{"formula": "orthorhombic LaFe12O19", "sg": "#63", "xc": "r2SCAN+U", "magnetic polarization J [T]": 0.71, "degree of spin polarisation at the Fermi energy [%]": 100}
{"formula": "tetragonal AmScSb", "sg": "#129", "xc": "r2SCAN+rVV10", "mean interband ε″ (800–2500 nm)": 14}
{"formula": "monoclinic C10H18N2O7", "sg": "#7", "xc": "r2SCAN+rVV10", "conduction-band effective mass [m0]": 16.00}
{"formula": "monoclinic CaV3(P2O7)2", "sg": "#14", "xc": "r2SCAN+U", "nearest-neighbour P–O distance [Å]": 1.51, "nearest-neighbour V–O distance [Å]": 2.11, "nearest-neighbour Ca–O distance [Å]": 2.42}